Task: estimate the PBEsol on HSE06 geometries result for Al on N's site in wurtzite AlN (P63mc) (charge +1, spin 3/2, about C3v symmetry, nucleus: Al with 4 N at 1.87 to 1.90 Å, 4.91 Å from the atom with the most spin, mean of 6 alike) (remark: the isotropic part lacks core polarization).
Answer: isotropic hyperfine parameter a for ²⁷Al 4.86 MHz and ²⁷Al dipolar hyperfine coupling b (A∥ = a_iso + 2b) 0.58 MHz

Q: What does r²SCAN on HSE06 geometries give for Ge on Al's site in α-Al2O3 (R-3c) (charge 0, spin 1/2, about C3 symmetry, nucleus: Al with 6 O at 1.84 to 1.98 Å, 2.85 Å from the atom with the most spin, mean of 3 alike) (remark: this charge is never the stable one; the isotropic part lacks core polarization)?
A: The isotropic hyperfine parameter a for ²⁷Al is -4.25 MHz and the ²⁷Al dipolar hyperfine coupling b (A∥ = a_iso + 2b) is 0.45 MHz.